When MgZnPbMnO6 in R3 is calculated with r2SCAN+rVV10, the largest local spin magnetic moment μ$_{spin}$ is 2.844 μB.

When monoclinic Ba$_{3}$Al$_{2}$In$_{4}$ in #12 (pressurized to 6 GPa) is calculated with DFT-PBEsol, the mean atomic volume is 27 A^3/atom.

We ran EAM (force field) on orthorhombic Mo$_{4}$Ag$_{3}$ in #69 (remark: doubtful: it relaxed to a cell whose proportions differ from the given one's by over 8%) and found that its lowest optical-branch frequency at the BZ center (negative for an imaginary mode) is 31.00 1/cm.

We ran hybrid DFT (HSE06) on tetragonal VPd$_{6}$In in #123 (pressurized to 5 GPa) and found that its net magnetic moment μ is 0.1 μB per atom.

We ran PET-OMAD-S (machine-learned potential) on rhombohedral ordered Hg$_{0.5}$Zn$_{0.5}$S$_{0.5}$Se$_{0.5}$ in #160 and found that its formation enthalpy is -0.4 eV atom⁻¹.

We ran r2SCAN+rVV10 on monoclinic ordered Zr$_{0.5}$Ti$_{1.5}$CoPb in #6 and found that its mean atomic volume is 18 A^3/atom.

When tetragonal GeSeS in #115 is calculated with rev-vdW-DF2 (remark: doubtful: the cell is unstable against strain in DFT), the elastic tensor component C$_{44}$ is 10.52 GPa and the VRH Poisson's ratio is 0.302.

We ran PET-OMat-S (machine-learned potential) on tetragonal CrCo$_{2}$PdN in #123 (remark: without LO-TO splitting) and found that its highest Γ-point phonon frequency is 539 1/cm.